First-principles data

When GeH₄ on an initially clean (100) surface of MgO (molecular adsorption, coverage 0.71 nm⁻²) is calculated with r2SCAN+rVV10, the shortest nonbonded distance from H of the adsorbed species to Mg of the substrate surface is 2.53 Å and the maximum adsorption-induced Ge–H bond length change is 0.007 Å.